## rhombohedral Fe$_4$Ni$_5$Al$_{10}$ [No. 166]
DFT-r2SCAN results
net magnetic moment μ: 0.0 μB/atom

## orthorhombic Zn$_2$VO$_4$F [No. 31]
r2SCAN+rVV10 results
net magnetic moment μ: 0.0 μB/atom

## Y6Hf5N9 [R-3m]
DFT-r2SCAN results
net magnetic moment μ: 0.0 μB/atom

## hexagonal InAlTe$_2$ [No. 186]
r2SCAN+rVV10 results
net magnetic moment μ: 0.0 μB/atom

## trigonal CuAl$_5$O$_9$ [No. 150]
DFT-r2SCAN results
remark: the magnetic order is undecided
net magnetic moment μ: 0.1 μB/atom

## monoclinic ZrSi$_3$S$_8$ [No. 4]
r2SCAN+rVV10 results
net magnetic moment μ: 0.0 μB/atom

## monoclinic Sc$_2$S$_3$ [No. 12]
DFT-r2SCAN results
net magnetic moment μ: 0.0 μB/atom

## hexagonal LiRh$_3$Ga$_2$ [No. 187]
DFT-r2SCAN results
net magnetic moment μ: 0.0 μB/atom

## 3R-NbS$_2$
vdW-DF-cx results
net magnetic moment μ: 0.0 μB/atom

## CaSc7In8Te16 [P-1]
r2SCAN+rVV10 results
net magnetic moment μ: 0.0 μB/atom

## orthorhombic Ca$_3$SnSe$_4$ [No. 65]
r2SCAN+rVV10 results
net magnetic moment μ: 0.0 μB/atom

## orthorhombic Ti$_3$GeSi$_2$ [No. 63]
DFT-r2SCAN results
net magnetic moment μ: 0.0 μB/atom

## hexagonal NdPtSb [No. 186]
DFT-r2SCAN results
remark: 4f moments left out
net magnetic moment μ: 0.0 μB/atom

## rhombohedral MgTcSi$_{62}$ [No. 160]
r2SCANh results
remark: the magnetic order is undecided
net magnetic moment μ: 0.0 μB/atom

## trigonal Fr$_2$O [No. 164]
r2SCAN+rVV10 results
net magnetic moment μ: 0.0 μB/atom

## zircon-type ScAsO$_4$
r2SCAN0 results
net magnetic moment μ: 0.0 μB/atom

## rhombohedral LiInI$_3$ [No. 148]
optB88-vdW results
net magnetic moment μ: 0.0 μB/atom

## triclinic Ba$_{12}$MoZnSn$_3$P$_{11}$ [No. 1]
r2SCAN+rVV10 results
net magnetic moment μ: 0.0 μB/atom

## hexagonal AlHf$_3$N$_2$ [No. 194]
DFT-r2SCAN results
net magnetic moment μ: 0.0 μB/atom

## orthorhombic KP$_4$N$_7$ [No. 62]
DFT-r2SCAN results
net magnetic moment μ: 0.0 μB/atom

## hexachlorobenzene (C$_6$Cl$_6$)
r2SCAN+rVV10 results
net magnetic moment μ: 0.0 μB/atom

## orthorhombic Sn$_2$TeSe [No. 26]
DFT-r2SCAN results
net magnetic moment μ: 0.0 μB/atom

## pyrochlore Sc$_2$Ge$_2$O$_7$
DFT-HSE06 results
net magnetic moment μ: 0.0 μB/atom

## cubic NiCuAl$_2$ [No. 225]
DFT-r2SCAN results
net magnetic moment μ: 0.0 μB/atom

## LiHg2AlO4 [Pma2]
DFT-r2SCAN results
net magnetic moment μ: 0.0 μB/atom

## Ti2CoAl3 [P63/mmc]
DFT-r2SCAN results
net magnetic moment μ: 0.5 μB/atom

## tetragonal LiBaTeF [No. 129]
DFT-HSE06 results
net magnetic moment μ: 0.0 μB/atom

## monoclinic NaAgGaAlO$_4$ [No. 7]
DFT-HSE06 results
net magnetic moment μ: 0.0 μB/atom

## cubic CoAl$_2$ [No. 227]
DFT-r2SCAN results
net magnetic moment μ: 0.0 μB/atom

## C6Ga3Hf9InSbZr [No. 156]
DFT-PBEsol results
net magnetic moment μ: 0.0 μB/atom

## triclinic Ni$_{11}$V$_8$O$_{32}$ [No. 2]
r2SCAN+U results
remark: the magnetic order is undecided
net magnetic moment μ: 0.4 μB/atom

## tetragonal BeSiAs$_2$ [No. 115]
r2SCAN+rVV10 results
net magnetic moment μ: 0.0 μB/atom